First-principles data

r2SCAN meta-GGA gives Ir in place of Ni at the interface of NiSi0.5Ge0.5(010) on Si0.5Ge0.5(001) (1.62×10¹⁴ per cm²) (remark: the Fermi level reaches a band edge; an idealized interface; this method failed its lab check) a barrier height for electrons (ΦB,n) of 0.56 eV and a Schottky barrier height to p-type material, φBp of 0.04 eV.